First-principles data

[r²SCAN (our DFT code, four layers)] oxygen on +2%-strained Li_ML/Au(111): adsorption energy of oxygen at a coverage of 1/4 ML = -3.58 eV, E_ads(O) from 1/4 to 1/2 ML = -2.17 eV, ΔE_ads(O, 1/2 → 1 ML) = -1.31 eV, change in surface work function upon adsorption of 1/4 ML = 0.52 eV, perpendicular O–substrate stretch at θ = 1/4 ML = 321 cm^-1
[PET-MAD (a learned potential)] a (20-21) grain boundary in Ru with O in hole 1 and B in hole 3 and O for its roomy atom: segregation energy normalized by the number of defects = -1.29 eV, grain boundary expansion = 1.17 Å
[LDA (SIESTA, on a learned potential's structure, single-ζ)] a Σ3(111) grain boundary in W with S for its roomy atom: GB resistance-area product (RA) = 1.524 fΩ m²
[BEEF-vdW (Quantum ESPRESSO, free layers: 2, layers: 4)] +2% strained Cu/Cu/V(110) slab with adsorbed O atoms: adsorption energy of oxygen at a coverage of 1/4 ML = -1.74 eV, E_ads(O) from 1/4 to 1/2 ML = -0.676 eV, ΔE_ads(O, 1/2 → 1 ML) = 1.07 eV
[r²SCAN (our DFT code)] chemisorbed oxygen on Ir/Pt(111) capped with one monolayer of Pt: adsorption energy of oxygen at a coverage of 1/4 ML = -1.19 eV, change in surface work function upon adsorption of 1/4 ML = 0.45 eV
[kinetic Monte Carlo on PET-MAD (a learned potential)] oxygen adlayer formed by exposing Ru(0001) to 3 langmuirs of O2 at 200 K: oxygen coverage = 0.63 ML
[PET-MAD (a learned potential)] Pt defect of charge +1 migrating via a 137° Si⁴⁺-O-Si⁴⁺ linkage (across linkage 24) in model A of the amorphous SiO2 network: total-energy change for the migration step = -0.158 eV, E_m = 0.692 eV
[CCSD(T) (Psi4, jul-cc-pV(D+d)Z)] reaction in which SiH2 inserts into the bond between H3Si and NH2: precursor complex binding energy = 86.05 kJ/mol, insertion barrier height = -23.44 kJ/mol, E(products) − E(reactants) = -200.63 kJ/mol
[r²SCAN (our DFT code, relaxing)] Σ27(115) grain boundary in Rh with O at interstitial site 1 and substitutional Cl at the loose site: segregation energy normalized by the number of defects = -2.06 eV, grain boundary energy (GBE) = -2.09 J/m², grain boundary expansion = 1.56 Å, GB resistance-area product (RA) = 0.6944 fΩ m²
[r²SCAN (our DFT code, on a learned potential's structure, mesh ang: 32, transmission mesh ang: 130)] (10-13) GB in Ru with C occupying interstitial site 1 and S substituting for Ru at the expanded site: GB resistance-area product (RA) = 0.6839 fΩ m²
[r²SCAN (VASP, relaxed)] gallium incorporated interstitially in an amorphous Ti0.50Si0.50 film contacting Si (site 2 of sample 4, with 1 titanium and 5 silicon neighbors): E_seg relative to the bulk = -0.212 eV, ΔSBH for electrons = -0.00409 eV, volume increase due to the dopant = 10.0 Å^3
[PET-MAD (a learned potential)] a Σ17(530) grain boundary in W with Cl in hole 1 and P in hole 3 and its tight atom taken out: segregation energy normalized by the number of defects = -2.68 eV, grain boundary energy (GBE) = -0.202 J/m², grain boundary expansion = 1.33 Å
[a tunnelling model on r²SCAN (VASP, relaxed)] gallium replacing silicon at site 1 (surrounded by 2 Ge and 2 Si) in atomic layer 1 of sample 13 of an amorphous Ti0.50(Si,Ge)0.50 contact on Si0.5Ge0.5: decimal logarithm of the specific contact resistivity in ohm cm² = -9.09
[r²SCAN (our DFT code)] Σ5(310) grain boundary in Co with P at interstitial site 1 and B at interstitial site 3: segregation energy normalized by the number of defects = -1.64 eV, grain boundary energy (GBE) = -1.25 J/m²
[PET-MAD (a learned potential)] Ir Σ5(310) GB with B inserted into cavity 1: segregation energy normalized by the number of defects = -1.74 eV, grain boundary energy (GBE) = 0.354 J/m², grain boundary expansion = 0.570 Å
[PET-MAD (a learned potential)] monolayer Ru/Pt(111) surface with oxygen adsorbed from 3 L of O2 at 350 K: E_ad of the most recently adsorbed O atoms = -3.09 eV, average adsorption energy per O atom = -3.84 eV
[r²SCAN (VASP, on a learned potential's structure)] C hopping along Si¹⁺-O-Si⁴⁺ at a Si(110)/SiO2 interface, model A (across 28: Si-O-Si 150°): E_f (relative to the atom in c-Si) = 3.20 eV, total-energy change for the migration step = 0.0767 eV
[r²SCAN (our DFT code, on VASP's structure)] silicon contacted by amorphous Ti0.50Si0.50 (sample 26) with B in place of Si at site 1 of plane 3 (4 neighboring Si atoms): E_seg relative to the bulk = -0.904 eV, ΔSBH for electrons = 0.326 eV
[CCSD(T) at the basis limit] reaction in which Al(NH2) inserts into the bond between H3Si and SH: precursor complex binding energy = 10.00 kJ/mol, insertion barrier height = 60.36 kJ/mol, E(products) − E(reactants) = -154.47 kJ/mol
[a tunnelling model on HSE06 + spin-orbit coupling] silicon contacted by amorphous Co0.50Si0.50 (sample 3) with Ga in place of Si at site 1 of plane 3 (4 neighboring Si atoms) (remark: the film changed): decimal logarithm of the specific contact resistivity in ohm cm² = -9.16
[PET-MAD (a learned potential, unrelaxed)] boron replacing silicon at site 1 (surrounded by 1 Ge and 3 Si) in atomic layer 2 of sample 13 of an amorphous Ti0.50(Si,Ge)0.50 contact on Si0.5Ge0.5: E_seg relative to the bulk = 0.139 eV
[PET-MAD (a learned potential)] oxygen on a -4.5% strained platinum (111) surface with a layer of rhodium just beneath the top atomic layer: adsorption energy of oxygen at a coverage of 1/4 ML = -1.68 eV, E_ads(O) from 1/4 to 1/2 ML = -0.883 eV, ΔE_ads(O, 1/2 → 1 ML) = 0.482 eV, perpendicular O–substrate stretch at θ = 1/4 ML = 486 cm^-1
[the mean of r²SCAN and BEEF-vdW] oxygen on Au(111): adsorption energy of oxygen at a coverage of 1/4 ML = -0.0505 eV, E_ads(O) from 1/4 to 1/2 ML = 0.658 eV, ΔE_ads(O, 1/2 → 1 ML) = 1.78 eV, change in surface work function upon adsorption of 1/4 ML = 0.66 eV, perpendicular O–substrate stretch at θ = 1/4 ML = 366 cm^-1, energy of interchanging the first and second layers of the O-covered surface = 0.00 eV/atom
[MP2 (PySCF)] reaction in which SiH2 inserts into the bond between H3C and SiH3: insertion barrier height = 40.72 kJ/mol, singlet–triplet splitting of the attacking species = 69.86 kJ/mol
[PET-MAD (a learned potential)] As hopping along Ge(for Si¹⁺)-O-Si⁴⁺ at a Si(111)/SiO2 interface, model A (across 35: Si-O-Si 151°) at -5.0% strain: E_f (relative to the atom in c-Si) = 2.83 eV, total-energy change for the migration step = 1.82 eV
[PET-MAD (a learned potential)] O hopping along CH2(for O)-Si⁴⁺-CH2(for O) at a Si(001)/SiO2 interface, model A (around 21: Si-O-Si 144° and 139°): total-energy change for the migration step = 0.461 eV, E_m = 2.67 eV
[r²SCAN (our DFT code)] oxygen on a monolayer of Ni on Cu on Fe(110) at -4.9% strain: adsorption energy of oxygen at a coverage of 1/4 ML = -2.80 eV, E_ads(O) from 1/4 to 1/2 ML = -1.33 eV, ΔE_ads(O, 1/2 → 1 ML) = 0.191 eV, perpendicular O–substrate stretch at θ = 1/4 ML = 431 cm^-1
[a tunnelling model on r²SCAN (VASP, relaxed, k points: 4)] Al substituting for Ge in plane 5 (site 3, 3 Ge and 1 Si neighbors) at the a-Ti0.50(Si,Ge)0.50/Si0.5Ge0.5 interface, sample 9: decimal logarithm of the specific contact resistivity in ohm cm² = -9.44
[PET-MAD (a learned potential, free layers: 2, layers: 4)] O2 on 1 ML Au/W(110) (clean surface, +8% strain): O2 dissociation barrier = 0.00 eV, reaction energy for dissociative O2 adsorption = -1.72 eV
[CCSD(T) at the basis limit] reaction in which AlBr inserts into the bond between H3Si and chlorine: precursor complex binding energy = 12.23 kJ/mol, insertion barrier height = 71.35 kJ/mol, E(products) − E(reactants) = -136.78 kJ/mol
[PET-MAD (a learned potential)] (11-24) GB in Ru with F inserted in interstice 1: segregation energy normalized by the number of defects = -1.44 eV, grain boundary energy (GBE) = 0.982 J/m², grain boundary expansion = 0.516 Å
[PET-MAD (a learned potential)] oxygen on +3%-strained Re_ML/Ir(111): adsorption energy of oxygen at a coverage of 1/4 ML = -4.66 eV, E_ads(O) from 1/4 to 1/2 ML = -4.53 eV, ΔE_ads(O, 1/2 → 1 ML) = -3.90 eV, perpendicular O–substrate stretch at θ = 1/4 ML = 514 cm^-1